formula & symmetry & system & method & remark & surface energy [J/m²] \\
\hline
RhPt & R$\bar{3}$m & (11$\bar{2}$0) facet, 6.9 Å thick film & DFT (PBE) & - & 2.1 \\
Al$_{3}$PAs$_{2}$ & P3m1 & (11$\bar{2}$0) facet, 4.0 Å thick film & DFT (PBE) & doubtful: it includes the strain energy of another functional's geometry & 0.6 \\
FePtPd$_{2}$Ni$_{2}$ & C2 & (1 0 0) facet, 8.7 Å thick film & DFT (PBE) & doubtful: it includes the strain energy of another functional's geometry & 1.6 \\
Pb$_{5}$S$_{4}$Se & C2/m & (1 0 0) facet, 12.3 Å thick film & PW91 & doubtful: it includes the strain energy of another functional's geometry & 0.4 \\
BaYAs & I4/mmm & (1 0 0) facet, 4.5 Å thick film & PET-OMat-S (machine-learned potential) & - & 0.1 \\
InScN$_{2}$ & Cm & (0 1 0) facet, 5.3 Å thick film & r2SCAN+D3(BJ)-ATM & doubtful: it includes the strain energy of another functional's geometry & 1.8 \\
PtNiSi$_{2}$ & Pmn2$_{1}$ & (0 1 0) facet, 16.2 Å thick film & DFT (PBE) & - & 1.7 \\
Au$_{2}$AgSn & Cmcm & (0 0 1) facet, 9.9 Å thick film & r2SCAN+D3(BJ) & doubtful: it includes the strain energy of another functional's geometry & 0.9 \\